Simulation summary

the gas-phase reaction InH2(iPr) → InH3 + propene by CCSD(T)//PBE0-D3(BJ) (remark: not checked against measurements) => reaction enthalpy at 298 K 81.1 kJ/mol
the gas-phase reaction MoCpEt(CO)3 + NH3 → MoCp(NH2)(CO)3 + C2H6 by CCSD(T)//PBE0-D3(BJ) (remark: not checked against measurements) => reaction enthalpy at 298 K 0.2 kJ/mol
the gas-phase reaction Al(N(CH3)2)(CH3)2 → Al(CH3)2 + N(CH3)2 by RPBE//PBE0-D3(BJ) (remark: not checked against measurements) => reaction enthalpy at 298 K 333.8 kJ/mol
gas-phase reaction Al(CH3CH(CH3)O)(CH3)2 + HOSiH2OSiH2OH → Al(OSiH2OSiH2OH)(CH3)2 + CH3CH(CH3)OH, second reactant: a molecular model of a pair of neighbouring silanols; surface modeled: silica by CCSD(T)//ωB97X-D3(BJ) (remark: not checked against measurements; the new group bends back onto the metal, which a surface may not allow) => reaction enthalpy at 298 K -83.4 kJ/mol
gas-phase reaction Ge(NMe2)2 → GeH(NMe2) + MeN=CH2 by ωB97M-V//PBE0-D3(BJ) (remark: not checked against measurements) => reaction enthalpy at 298 K 137.2 kJ/mol, Gibbs energy of reaction at 298 K and 1 bar 86 kJ/mol, Gibbs energy of reaction at 500 K and 1 bar 50 kJ/mol, Gibbs energy of reaction at 700 K and 1 bar 15 kJ/mol
the gas-phase reaction Ru(C2H5)Cp(CO)2 + B(OH)(OSiH3)2 → Ru(OB(OSiH3)2)Cp(CO)2 + C2H6, second reactant: a molecular model of boron's hydroxyl; surface modeled: silica by r2SCAN-D4//ωB97X-D3(BJ) (remark: not checked against measurements) => reaction enthalpy at 298 K -20.6 kJ/mol
the gas-phase insertion CuI + SiH2 → Cu(SiH2I) by CCSD(T)//ωB97X-D3(BJ) (remark: the same calculation in ωB97M-V missed its lab check on transition metals' reaction enthalpies) => reaction enthalpy at 298 K -202.7 kJ/mol
gas-phase reaction ZrCp(NMe2)3 + H2O → ZrCp(NMe2)2(OH) + HNMe2 by ωB97M(2)//PBE0-D3(BJ) (remark: not checked against measurements) => reaction enthalpy at 298 K -59.3 kJ/mol
bimolecular gas-phase exchange MoOCl3 + SiH2I2 → MoOCl2I + SiH2ClI by ωB97M-V//ωB97X-D3(BJ) (remark: not checked against measurements) => reaction enthalpy at 298 K -23.3 kJ/mol, Gibbs energy of reaction at 100 °C and 1 bar -24.0 kJ/mol, Gibbs energy of reaction at 200 °C and 1 bar -24.3 kJ/mol, Gibbs energy of reaction at 300 °C and 1 bar -24.6 kJ/mol, Gibbs energy of reaction at 400 °C and 1 bar -25.0 kJ/mol
the gas-phase ligand exchange Mo(CH2CHCH2)Cp(CO)2 + BH3 → MoHCp(CO)2 + BH2CH2CHCH2 by PBE0-D3(BJ)//ωB97X-D3(BJ) (remark: not checked against measurements) => reaction enthalpy at 298 K 126.0 kJ/mol
gas-phase reaction CH3NC(CH3)NCH2 → CH3C(N)NCH2 + CH3 by optB88-vdW//PBE0-D3(BJ) (remark: not checked against measurements) => reaction enthalpy at 298 K 307.8 kJ/mol
gas-phase reaction Ir(acac)(cod) → Ir(cyclo[CH2CH2CHCHCH2CHCHCH])(acac) + H, acac: acetylacetonate, cod: 1,5-cyclooctadiene by r2SCAN+rVV10//PBE0-D3(BJ) (remark: not checked against measurements) => reaction enthalpy at 298 K 357.7 kJ/mol
gas-phase reaction SiH(NMe2)3 → Si(NMe2)2 + HNMe2 by PBE0-D3(BJ) (remark: not checked against measurements) => reaction enthalpy at 298 K 198.4 kJ/mol, reaction entropy at 298 K and 1 bar 172 J/(mol K)
gas-phase reaction CH3N(CH3)CHCH2 → HN(CH3)2 + C2H2 by ωB97M-V//PBE0-D3(BJ) (remark: not checked against measurements) => reaction enthalpy at 298 K 165.9 kJ/mol
gas-phase reaction HF + cyclo[OSiH2OSiH2] → HOSiH2OSiH2F, second reactant: a molecular model of a siloxane ring of two Si; surface modeled: silica by ωB97M-V//ωB97X-D3(BJ) (remark: not checked against measurements) => reaction enthalpy at 298 K -165.6 kJ/mol, Gibbs energy of reaction at 100 °C and 1 bar -129.5 kJ/mol, Gibbs energy of reaction at 200 °C and 1 bar -118.8 kJ/mol, Gibbs energy of reaction at 300 °C and 1 bar -107.9 kJ/mol, Gibbs energy of reaction at 400 °C and 1 bar -96.9 kJ/mol
the gas-phase reaction Al(iPr-amd)Cl2 → AlHCl2 + CH3CH(CH3)NC(CH3)NC(CH3)CH3, iPr-amd: N,N'-diisopropylacetamidinate by ωB97M(2)//PBE0-D3(BJ) (remark: not checked against measurements) => reaction enthalpy at 298 K 311.4 kJ/mol
gas-phase reaction cyclo[C(CCH)CHCHCHCHCH] → cyclo[C(CCH)CHCHCCHCH] + H by ωB97M(2)//PBE0-D3(BJ) (remark: not checked against measurements) => reaction enthalpy at 298 K 476.5 kJ/mol
abstraction reaction AlF3 + H → AlF2 + HF in the gas phase by PW6B95-D3(BJ)//ωB97X-D3(BJ) => reaction enthalpy at 298 K 75.1 kJ/mol
silylation channel of the gas-phase AlF3 + SiH2Cl2 reaction leading to Al(SiHCl2)F2 + HF by r2SCAN-D4//ωB97X-D3(BJ) (remark: not checked against measurements) => reaction enthalpy at 298 K 175.9 kJ/mol
gas-phase reaction CoCp(C2H4)2 + NH3 → Co(NH2)(C2H4)2 + CpH by CCSD(T)//PBE0-D3(BJ) (remark: not checked against measurements; a large T1 diagnostic) => reaction enthalpy at 298 K 194.9 kJ/mol
vapor-phase conversion of RhCl(PF3)2 and SiCl3 into Rh(PF3)2 and SiCl4 by an abstraction mechanism by r2SCAN-D4//ωB97X-D3(BJ) (remark: the same calculation in ωB97M-V missed its lab check on transition metals' reaction enthalpies) => reaction enthalpy at 298 K -70.4 kJ/mol
the gas-phase reaction TaH3Cp2 → TaH2Cp2 + H by r2SCAN-D4//PBE0-D3(BJ) (remark: not checked against measurements) => reaction enthalpy at 298 K 263.8 kJ/mol
the gas-phase reaction Al(Me-amd)(C2H5)2 → Al(Me-amd)(C2H5)(CH2) + CH3, Me-amd: N,N'-dimethylacetamidinate by RPBE//PBE0-D3(BJ) (remark: not checked against measurements) => reaction enthalpy at 298 K 311.8 kJ/mol
vapor-phase conversion of In(CH3)3 and CH3 into In(CH2)(CH3)2 and CH4 by an abstraction mechanism by ωB97M-V//ωB97X-D3(BJ) => reaction enthalpy at 298 K -19.9 kJ/mol, Gibbs energy of reaction at 100 °C and 1 bar -18.9 kJ/mol, Gibbs energy of reaction at 200 °C and 1 bar -18.9 kJ/mol, Gibbs energy of reaction at 300 °C and 1 bar -18.8 kJ/mol, Gibbs energy of reaction at 400 °C and 1 bar -18.8 kJ/mol